First-principles data

Crystal & Symmetry & System & Method & Remark & Result \\
\hline
CuAu-I-type GaAs₀.₅Sb₀.₅ & - & point defect Ge_{As}, sublattice concentration 1/8 & GGA-PBEsol & - & lattice constant a 4.168 Å; lattice constant c 5.917 Å; mean distance from the doped site to its 4 nearest neighbours 2.458 Å; change in volume per atom -0.194 % \\
ordered Cd₀.₅Hg₀.₅S₀.₅Se₀.₅ & #160 & point defect V_{Cd}×, 28-atom cell, chemical potentials of the pure elements & revPBE+D3(BJ) & doubtful: it includes the strain energy of another functional's geometry & defect formation energy 3.25 eV \\